Computed values

PdPtCu₄ [Cmcm, no. 63] | r2SCAN meta-GGA | N(E_F) with SOC 0.33 per eV per atom
AgZnSb [C2/m, no. 12] | r2SCAN meta-GGA | N(E_F) with SOC 0.11 per eV per atom
Mg₄AuSn₃ [P4/mmm, no. 123] | r2SCAN meta-GGA | N(E_F) with SOC 0.35 per eV per atom
Hf₃Rh₂Si₃ [Cmcm, no. 63] | r2SCAN meta-GGA | N(E_F) with SOC 0.54 per eV per atom | binding energy per atom relative to free atoms (SOC included) 6.36 eV/atom
WNi₄Pt₃ [C2/m, no. 12] | r2SCAN meta-GGA | N(E_F) with SOC 0.82 per eV per atom | binding energy per atom relative to free atoms (SOC included) 5.30 eV/atom
HfFe4Zn8 [I4/mmm] | r2SCAN meta-GGA | N(E_F) with SOC 0.62 per eV per atom | binding energy per atom relative to free atoms (SOC included) 2.80 eV/atom
Y₂Ru₂Sn [C2/c, no. 15] | r2SCAN meta-GGA | N(E_F) with SOC 0.28 per eV per atom
Y₂RhIrZn [Imm2, no. 44] | r2SCAN meta-GGA | N(E_F) with SOC 0.48 per eV per atom | binding energy per atom relative to free atoms (SOC included) 5.08 eV/atom
CeAg₃I₂Br₆ [C2/m, no. 12] | r2SCAN+rVV10 | N(E_F) with SOC 0.62 per eV per atom
La₈Ge₃SbTe₄ [R3̄m, no. 166] | r2SCAN+rVV10 | N(E_F) with SOC 0.20 per eV per atom
Ba2LaIrO6 [Fm-3m] | r2SCAN meta-GGA | N(E_F) with SOC 0.26 per eV per atom
Ti2Pt2In [P4/mbm] | r2SCAN meta-GGA | N(E_F) with SOC 0.66 per eV per atom